DFT results

| crystal | space group | case | functional | remark | isotropic hyperfine coupling constant of ¹⁷⁷Hf [MHz] | dipolar ¹⁷⁷Hf hyperfine coupling constant T (A∥ = a_iso + 2T) [MHz] |
|---|---|---|---|---|---|---|
| polar orthorhombic HfO₂ | #29 | hafnium-site vacancy next to an oxygen-site vacancy, charge -1, spin 1/2, on the O site with 3 Hf at a mean 2.10 Å, about C1 symmetry, nucleus: Hf with 7 O at 2.08 to 2.23 Å, 2.08 Å from the atom with the most spin | hybrid DFT (HSE06) | this charge is never the stable one; the electron may be partly the host's own; the isotropic part lacks core polarization | -17.2 | -0.88 |